Computed values

m-zirconium dioxide, Au substitutional on Zr (AuZr), charge +2, spin 1/2, about C1 symmetry, nucleus: Zr with 7 O at 2.03 to 2.28 Å, 2.17 Å from the atom with the most spin by PBEsol on HSE06 geometries (remark: the isotropic part is numerically unsure by about 3 MHz; the isotropic part lacks core polarization) => ⁹¹Zr isotropic hyperfine coupling constant 8.82 MHz